First-principles data

BeZnGe2As4 in I-4, -0.5% uniaxial strain along [110] by hybrid DFT (HSE06) → computed minimum direct band gap 1.559 eV, strain energy per atom 0.215 meV/atom, σ_uniaxial (tensile > 0) -0.649 GPa
defect chalcopyrite CdIn2Te4 in I-4, at 1 GPa by DD-r2SCANH → computed minimum direct band gap 1.893 eV [lab value: CdIn2Te4 (I-4) at ambient pressure: smallest direct gap 1.25 eV (293 K, unpolarized, optical absorption)]
NaRbS in P4/nmm, -0.5% uniaxial strain along [001] by HSE06@PBE → computed minimum direct band gap 3.550 eV
Ca3Ga2O6 in I4/mmm, at 3 GPa by DD-r2SCANH → computed minimum direct band gap 5.578 eV
AgBa2RbBr6 in R3 by DD-RSH-CAM → computed minimum direct band gap 6.491 eV
Mg2Zn3Se5 in R3m, on the lattice of Mg2Zn3S5 by hybrid DFT (HSE06) → computed minimum direct band gap 3.322 eV
CuHg2ScSe4 in I-4 by GW (G0W0 from r2SCAN) → computed minimum direct band gap 1.026 eV
BiKRbCs in F-43m by r2SCANh → computed minimum direct band gap 1.266 eV